Compound & Symmetry & Method & Formation energy [eV per atom] \\
\hline
orthorhombic Mg$_3$Rh$_2$B$_{10}$ & Cmmm, No. 65 & r2SCAN meta-GGA & -0.19 \\
cubic NaPd$_3$H & Pm$\bar{3}$m, No. 221 & DFT (PBE) & -0.11 \\
orthorhombic PbSnS$_2$ & Pmc2$_1$, No. 26 & r2SCAN meta-GGA & -0.58 \\
rhombohedral Y$_2$CBr$_2$ & R$\bar{3}$m, No. 166 & rev-vdW-DF2 & -1.40 \\